DFT results

* bare TiN(100) slab, H2 adsorbed on a full inhibitor layer of N,N-dimethylaniline (bound by PhNMe2 → C8H10N* + ½ H2; 2.2 per nm²), at a gas pressure of 10 Pa, in a 1.78 nm² simulation cell: transition-state theory on rev-vdW-DF2//r²SCAN+rVV10 (remark: r2SCAN+rVV10 missed its lab check on layers' densities and losses) log10 of the equilibrium fractional coverage by the intact molecule at 250 °C, ignoring reactions -7.6
* W (110), bare, reaction HfI4 → HfI4* (between the inhibitors) at a full inhibitor layer of (dimethylamino)trimethylsilane (bound by SiMe3(NMe2) → SiC5H14N* + ½ H2; 2.0 per nm²), at a gas pressure of 10 Pa, in a 1.48 nm² simulation cell: transition-state theory on rev-vdW-DF2//r²SCAN+rVV10 (remark: not checked against measurements; from a constrained structure, not a true saddle; other bonds change too; the inhibitors move aside, over an unknown barrier; the top may be a constrained point on the way into the layer; with estimated vibrations) log10(k_rev/s⁻¹) at 250 °C -8.5
* methylated amorphous SiO2 with 2.8 × 10¹⁴ Si-CH3/cm² and 1.4 × 10¹⁴ OH/cm² (SiOCH model), reaction [C9H17N2]* + Ru(tmm)(CO)3 → [C9H17N2]Ru(tmm)(CO)2* + CO (Ru(tmm)(CO)3 = tricarbonyl(trimethylenemethane)ruthenium) at a full inhibitor layer of 1,3-diisopropylimidazol-2-ylidene (bound by IiPr + H* → C9H17N2*; 0.7 per nm²), supercell area of 1.45 nm²: optB88-vdW//r²SCAN+rVV10 (remark: not checked against measurements; a product has no bond to the surface, and might desorb; one patch of a glass that a learned potential made; the slab may have a lower form) adsorbed-product state energy with respect to the isolated reactants 1.43 eV
* bare Cu(111), reaction Ru(PhEt)(Et-chd) → Ru(Et-chd)* + PhEt* (Ru(PhEt)(Et-chd) = (1-ethyl-1,4-cyclohexadiene)(ethylbenzene)ruthenium) at a full inhibitor layer of acetylacetone (enol) (bound by Hacac → C5H7O2* + ½ H2; 2.7 per nm²), less one molecule per cell,, 1.48 nm² cell, gas at 10 Pa: transition-state theory on optB88-vdW//r²SCAN+rVV10 (remark: not checked against measurements; a by-product's leaving isn't counted; from a constrained structure, not a true saddle; the inhibitors move aside, over an unknown barrier; the product can fall back, so it assumes a further step that takes 1 s; with estimated vibrations) log10 of the site-normalised net rate (s⁻¹) at 150 °C, parallel reactions not considered 0.7, log10 of the site-normalised net rate (s⁻¹) at 250 °C, parallel reactions not considered -1.5, log10 of the site-normalised net rate (s⁻¹) at 350 °C, parallel reactions not considered -3.2
* amorphous HfO2 surface bearing 6.7 OH groups per nm², reaction [C8H17O3P]H* + Hf(NMe2)4 → [C8H17O3P]Hf(NMe2)3* + HNMe2 (Hf(NMe2)4 = tetrakis(dimethylamido)hafnium) at a full inhibitor layer of octylphosphonic acid (bound by OctPO3H2 + OH* → PC8H17O3* + H* + H2O; 5.0 per nm²), less one molecule per cell,, at a gas pressure of 10 Pa, in a 1.19 nm² simulation cell: transition-state theory on ωB97M-V//r²SCAN+rVV10 (remark: not checked against measurements; from a constrained structure, not a true saddle; one patch of a glass that a learned potential made; the final products' energy is unknown; the reference layer relaxed to a lower form; with estimated vibrations) log10 of the site-normalised net rate (s⁻¹) at 150 °C, parallel reactions not considered -48.8, log10 of the site-normalised net rate (s⁻¹) at 250 °C, parallel reactions not considered -40.9, log10 of the site-normalised net rate (s⁻¹) at 350 °C, parallel reactions not considered -35.6
* bare Mo(110), reaction Si(OH)(OtBu)3 → Si(OtBu)3* + OH* (Si(OH)(OtBu)3 = tris(tert-butoxy)(hydroxy)silane) at a full inhibitor layer of (dimethylamino)trimethylsilane (bound by SiMe3(NMe2) → SiC5H14N* + ½ H2; 2.0 per nm²), 1.54 nm² cell, gas at 10 Pa: transition-state theory on rev-vdW-DF2//r²SCAN+rVV10 (remark: not checked against measurements; a product has no bond to the surface, and might desorb; from a constrained structure, not a true saddle; other bonds change too; the inhibitors move aside, over an unknown barrier; with estimated vibrations) log10(k_rev/s⁻¹) at 250 °C -10.1
* Ru (0001), bare, reaction [C9H22NO3Si]* + Ru(tmm)(CO)3 → [C9H22NO3Si]Ru(tmm)(CO)2* + CO (Ru(tmm)(CO)3 = tricarbonyl(trimethylenemethane)ruthenium) at a full inhibitor layer of (3-aminopropyl)triethoxysilane (bound by APTES → SiC9H22NO3* + ½ H2; 1.3 per nm²), at a gas pressure of 10 Pa, in a 1.57 nm² simulation cell: transition-state theory on r²SCAN+rVV10 (remark: not checked against measurements; from a constrained structure, not a true saddle; with estimated vibrations) log10 of the forward prefactor in s⁻¹ at 250 °C, with the adsorbed state as the initial state 12.5, log10(k/s⁻¹) from the adsorbed state at 250 °C -10.3
* OH-terminated disordered RuO2 layer on Ru(0001) at 3.8 OH/nm², modelling native ruthenium oxide, reaction O-H* + Zr(NMe2)4 → O-Zr(NMe2)3* + HNMe2 (Zr(NMe2)4 = tetrakis(dimethylamido)zirconium), at a gas pressure of 10 Pa, in a 1.57 nm² simulation cell: transition-state theory on rev-vdW-DF2//r²SCAN+rVV10 (remark: this method missed its lab check on sticking probabilities; includes a change of the surface's moments; includes a rearrangement of the surface; its electronic state is in doubt; one patch of a glass that a learned potential made) log10 of the site-normalised net rate (s⁻¹) at 150 °C, parallel reactions not considered 4.2, log10 of the site-normalised net rate (s⁻¹) at 250 °C, parallel reactions not considered 4.1, log10 of the site-normalised net rate (s⁻¹) at 350 °C, parallel reactions not considered 4.1, log10 of the site-normalised net rate (s⁻¹) at 450 °C, parallel reactions not considered 4.1
* amorphous WO3 with 4.1 OH per nm² (a model of tungsten's native oxide), carrying the product of O-H* + Mo(MeCp)(CO)2(NO) → O-Mo(CO)2(NO)* + MeCpH, H2 adsorbed, 1.46 nm² cell: transition-state theory on r²SCAN+rVV10 (remark: not checked against measurements; includes a rearrangement of the surface; one patch of a glass that a learned potential made; the precursor's own reaction is doubtful) log10 of the rate coefficient for molecular desorption in s⁻¹ at 150 °C 12.8
* Si0.5Ge0.5(100)-2×1 surface with one hydrogen atom bonded to each end of every dimer, reaction Ge-H* + HfCp(NMe2)3 → Ge-Hf(C5H5)(NMe2)2* + HNMe2 (HfCp(NMe2)3 = (cyclopentadienyl)tris(dimethylamido)hafnium), supercell area of 1.22 nm²: rev-vdW-DF2//r²SCAN+rVV10 (remark: r2SCAN+rVV10 missed its lab check on barriers; one random arrangement of the alloy) E_TS − E_IS, with the adsorbed state as initial state (IS) 0.24 eV, transition-state energy referenced to the reactants at infinite separation -0.38 eV